First-principles data

| formula | system | functional | remark | ¹¹⁵In quadrupolar coupling constant C_Q [MHz] | ηQ |
|---|---|---|---|---|---|
| a-InGaZnO4 (low density, 5.53 g/cc) | In atom (neighbours O at 2.12, 2.15, 2.26 and 2.28 Å; H at 1.72 Å; nearest metal Zn at 3.24 Å; 1.72 Å from the defect) at interstitial H (charge -1; as H on metal; nearest metals In at 1.7 Å, Ga at 2.9 Å, In at 2.9 Å, Ga at 3.4 Å and Ga at 3.5 Å) | LAK on r²SCAN geometries | such values missed their lab check, which had only other elements; a learned potential made the glass; usually not the lowest form at this charge; includes a lasting rearrangement of the glass | -501 | 0.69 |